Computed values

At the level of a mean-field microkinetic model on rev-vdW-DF2 (worse than guessing on published processes), thermal ALD of HfN on Hf/N-terminated HfN(100) from Hf(N(CH3)2)4, then NH3, then H2 (doses: 10 Pa for 2 s then 100 Pa for 10 s then 100 Pa for 10 s, with 5 s purges) (remark: this model missed its lab check; the model lacks some of a nitride's states, so a lack of growth may be false; growth from the precursor alone may be false; the model has no sink for the precursor's carbon, so any that stays limits growth; no growth of HfN; that may be false, as this functional puts deposition too far uphill) shows a net Hf GPC at 100 °C of 0.00 atoms/nm² and a net N GPC at 100 °C of 0.011 atoms/nm². At the level of a mean-field microkinetic model on rev-vdW-DF2 (worse than guessing on published processes), thermal ALD of HfSi from the hafnium precursor Hf(N(CH3)2)4 with SiH4 as second and H2 as third reactant on Si-terminated HfSi(210) (axes b < c < a) (doses: 10 Pa for 2 s then 100 Pa for 10 s then 100 Pa for 10 s, with 5 s purges) (remark: this model missed its lab check; growth from the precursor alone may be false; the model has no sink for the precursor's carbon, so any that stays limits growth; saturation is unsure, as dense layers rebuild the surface; self-limited growth, off the film's composition; the amount may depend on the film's assumed reach) shows a net Hf GPC at 400 °C of 5.3 atoms/nm² and a net Si GPC at 400 °C of 11 atoms/nm².